Computed values

At the r2SCAN+rVV10 level, PbBi2O4 in C2/m shows a ρ_calc of 9.07 g/cm^3, an E_hull (compound itself excluded from the hull) of 139 meV per atom and a cohesive energy of 3.98 eV atom⁻¹. At the DFT-r2SCAN level, Co2NiGa3 in P-3m1 shows a mean atomic volume of 12 Å³ per atom. According to DFT-r2SCAN, FeGaAlSe4 in I-4 has a largest site-resolved magnetic moment of 3.35 μ_B, a saturation magnetization of 0.00 T and a ferromagnetic stabilization energy relative to the lowest competing magnetic order of -9 meV per magnetic atom. According to DFT-HSE06, Ga2SbP in I-42d has a calculated smallest direct gap of 1.58 eV, a calculated band gap with SOC of 1.46 eV, a ρ_calc of 5.01 g/cm^3 and an E_hull (compound itself excluded from the hull) of 39 meV per atom. According to DFT-r2SCAN, CaRu2Ge2 in I4/mmm has a formation energy from the elements of -0.6 eV atom⁻¹. At the DFT-HSE06 level, CuGa2AsTe2 in I-4m2 shows a calculated smallest direct gap of 0.93 eV. At the DFT-r2SCAN level, CdGe2O5 in Pbam shows a mean atomic volume of 11 Å³ per atom. According to DFT-r2SCAN, Ca5Cu6PbP6 in P-31m has an incompressibility of 80 GPa. According to r2SCAN+rVV10, the (100) surface of Ca2CdSnTe4 in P4/mmm has a surface energy σ of 0.4 J/m2. According to PBEsol-1/2 on Ag 4d, AgVF6 in C2/m (shells: Ag 4d) has a smallest vertical gap minus Eg in DFT-1/2 (PBEsol, self-energy correction on Ag 4d) of 0.07 eV. According to the study of doping limits (r2SCAN, against HSE06's band edges), Cd3In3As2PSe3 in Cm has a p-type doping limit relative to the valence band maximum of 0.38 eV and an n-type Fermi-level limit below EC of -0.74 eV. At the DFT-r2SCAN level, MoAlSi in Fdd2 shows a formation energy from the elements of -0.4 eV atom⁻¹.